Simulation summary

ordered Mg0.5Cd0.25Hg0.25Te(11-20) surface (P3m1), 9.2 Å thick film | HSE06 | computed electronic band gap: 2.36 eV
Ca2In2Bi3(001) surface (C2/m), 10.5 Å thick film | optB88-vdW | computed electronic band gap: 0.00 eV
RbScTe2(11-20) surface (P63/mmc), 6.4 Å thick film | GAM | computed electronic band gap: 0.81 eV
WMo9 (P4/mmm) | WC | computed electronic band gap: 0.00 eV